Calculations on a 2D sheet of Bi4Sb2Te4S5 with HSEsol (remark: doubtful: it includes the strain energy of another functional's geometry) yield a mixing enthalpy ΔH_mix with respect to Bi4Sb2Te9 and Bi4Sb2S9 in the same 2D structure of 37.60 meV per atom.